Calculated properties

- trigonal Y3Ag2Ga (#164): r²SCAN spectral reflectance R(λ) at 450 nm 42 %, spectral reflectance R(λ) at 550 nm 45 %, spectral reflectance R(λ) at 633 nm 47 %, spectral reflectance R(λ) at 650 nm 48 %
- Sr3CaSn12 (P4/mmm): r²SCAN spectral reflectance R(λ) at 450 nm 80 %, spectral reflectance R(λ) at 550 nm 84 %, spectral reflectance R(λ) at 633 nm 84 %, spectral reflectance R(λ) at 650 nm 83 %
- tetragonal TmCo2Ge2 (#139): r²SCAN spectral reflectance R(λ) at 450 nm 45 %, spectral reflectance R(λ) at 550 nm 41 %, spectral reflectance R(λ) at 633 nm 47 %, spectral reflectance R(λ) at 650 nm 48 %
- tetragonal YCu2GaSi (#107): r²SCAN spectral reflectance R(λ) at 450 nm 44 %, spectral reflectance R(λ) at 550 nm 48 %, spectral reflectance R(λ) at 633 nm 48 %, spectral reflectance R(λ) at 650 nm 48 %
- Rb4CoH6 (Im-3m): r²SCAN spectral reflectance R(λ) at 450 nm 4 %, spectral reflectance R(λ) at 550 nm 1 %, spectral reflectance R(λ) at 633 nm 3 %, spectral reflectance R(λ) at 650 nm 2 %
- Sn4SbTe7 (P-3m1): r²SCAN+rVV10 spectral reflectance R(λ) at 450 nm 57 %, spectral reflectance R(λ) at 550 nm 57 %, spectral reflectance R(λ) at 633 nm 58 %, spectral reflectance R(λ) at 650 nm 58 %
- rhombohedral BaLa2Ni (#160): r²SCAN spectral reflectance R(λ) at 450 nm 48 %, spectral reflectance R(λ) at 550 nm 53 %, spectral reflectance R(λ) at 633 nm 57 %, spectral reflectance R(λ) at 650 nm 57 %
- cubic ScHfNi4 (#216): r²SCAN spectral reflectance R(λ) at 450 nm 56 %, spectral reflectance R(λ) at 550 nm 65 %, spectral reflectance R(λ) at 633 nm 73 %, spectral reflectance R(λ) at 650 nm 75 %